DFT results

Q: What does harmonic transition-state theory on optB88-vdW//rev-vdW-DF2 give for the elementary step SiHF* + * → SiH* + F* on Ru(0001) (remark: the same calculation in rev-vdW-DF2 missed its lab check on barriers; a bond is so stretched that an adsorbate may be little more than its pieces; the barrier may be far too high, as the path may not begin at the reactant's lowest pose)?
A: The log10 of the forward rate constant in s⁻¹ (200 °C) is -2.6, the log10 of the forward rate constant in s⁻¹ (300 °C) is 0.1 and the log10 of the forward rate constant in s⁻¹ (400 °C) is 2.0.